Computed values

DFT (r2SCAN) predicts that rhombohedral lithium chromium technetium oxide LiCrTc2O6 (R3, #146) has a formation energy of -1.93 eV per atom.

DFT (r2SCAN) gives rhombohedral sodium thulium scandium oxide Na2TmScO4 (R-3m, #166) a V/N of 12.4 Å^3/atom.